Calculated properties

compound & symmetry & case & functional & remark & result \\
\hline
BiSbS3 & - & sheet, +0.8% biaxial strain in its plane & MACE-MPA-0 (machine-learned potential) & - & energy relative to the unstrained cell 0.820 meV/atom; mean in-plane stress, positive in tension 0.578 N/m \\
ordered W0.5Mo0.5Al5 & No. 149 & under +6.75% shear between [11-20] and [1-100] & DFT-PBE & doubtful & energy relative to the unstrained cell 18.56 meV/atom \\
ordered Ga0.5Al0.5Sb0.75P0.25 & No. 156 & (0001) biaxial strain, ε = -3% & DFT-PBEsol & - & energy relative to the unstrained cell 20.74 meV/atom; mean in-plane stress, positive in tension -4.335 GPa \\
CdHgSTe & Pmm2 & +2% biaxial strain in the (001) plane, other dimensions held & Stillinger-Weber (force field) & - & energy relative to the unstrained cell 7.702 meV/atom; mean in-plane stress, positive in tension 2.047 GPa \\
ordered W0.5Mo0.5S2 & No. 187 & (0001) biaxial strain, ε = +1.5% & DFT (LDA) & - & energy relative to the unstrained cell 6.819 meV/atom; mean in-plane stress, positive in tension 4.364 GPa \\
ordered YScAl0.5In0.5N3 & No. 10 & (001) biaxial strain, ε = -3% & PET-OMAD-S+D3(BJ) (machine-learned potential) & - & energy relative to the unstrained cell 30.07 meV/atom; mean in-plane stress, positive in tension -14.33 GPa \\
Hg5S2Se2Te & Imm2 & +3% shear strain between [010] and [100] & PET-OMat-S (machine-learned potential) & - & energy relative to the unstrained cell 0.718 meV/atom; shear stress 0.245 GPa \\
α-WSnO4 & - & (010) biaxial strain, ε = +1.2% & DFT (r2SCAN) & - & energy relative to the unstrained cell 1.571 meV/atom; mean in-plane stress, positive in tension 1.802 GPa \\
SnGe2Se3 & C2/m & +0.75% biaxial strain in the (010) plane & DFT (LDA) & - & energy relative to the unstrained cell 1.065 meV/atom; mean in-plane stress, positive in tension 0.984 GPa \\
MgGeN2 & No. 156 & uniaxially strained by +1.6% along [0001], zero transverse strain & PW91 & - & energy relative to the unstrained cell 2.612 meV/atom; uniaxial stress, positive in tension 3.994 GPa \\
ordered SnS1.75Se0.25 & No. 160 & -2.4% equibiaxial strain in (10-10), other strain components zero & DFT (LDA) & - & energy relative to the unstrained cell 9.884 meV/atom; mean in-plane stress, positive in tension -2.967 GPa \\
ordered In0.25Al0.75N & No. 156 & -3.6% [0001] uniaxial strain & PET-OMat-S (machine-learned potential) & - & energy relative to the unstrained cell 13.92 meV/atom; uniaxial stress, positive in tension -9.883 GPa \\